Computed values

When Ra2AcTaO6 in R3, #146 is calculated with r2SCAN, the effective mass of electrons is 0.38 m0.
When La6In2C in Fm-3m, #225 is calculated with r2SCAN, the V/N is 30.8 Å³ per atom.
When CsHF2 in Pmn21 is calculated with r2SCAN, the net magnetic moment μ is 0.00 μB per atom.
We ran r2SCAN+rVV10 on InGeTe3 in R-3 and found that its calculated smallest valence-to-conduction band separation at the same k-point is 0.98 eV.
We ran r2SCAN on CdSnS2 in R-3m, #166 and found that its formation enthalpy is -0.55 eV/atom.
When Cs4PtAu3 in P-3m1, #164 is calculated with r2SCAN+rVV10, the net magnetic moment μ is 0.00 μB per atom.
When BaAgBr3 in Cmcm, #63 is calculated with r2SCAN, of the electrons alone, at long wavelengths, the linear birefringence is 0.067 and the index of refraction (n) is 1.994.
When W2MoSe6 in P-62m, #189 is calculated with r2SCAN+D4, the net magnetic moment μ is 0.00 μB per atom.
We ran r2SCAN+rVV10, from the Fermi surface on NaZrSe2 in R-3m, #166 and found that its mean intraband plasma frequency is 3.75 eV.
We ran r2SCAN+rVV10 with independent particles and HSE06's gap, at 589 nm on Rb2SBr6 in Fm-3m, #225 (gap: HSE06, wavelength: 589, thickness: 500) and found that its sub-direct-gap refractive index n(589 nm) is 2.95 and its Δn at 589 nm (for hν < direct E_g) is 0.000.
We ran r2SCAN+rVV10 on LiTiTe2 in P-3m1, #164 and found that its ρ_calc is 5.46 g cm⁻³, its energy above the lowest-energy combination of other phases is -2 meV atom⁻¹ and its cohesive energy (E_coh) is 3.85 eV/atom.
We ran r2SCAN on potassium aluminium tetrafluoride in P4/mbm, #127 and found that its high-frequency relative permittivity is 1.94, its lowest optical phonon frequency is -39 cm-1 and its highest zone-centre vibrational frequency including the LO shift is 769 cm-1.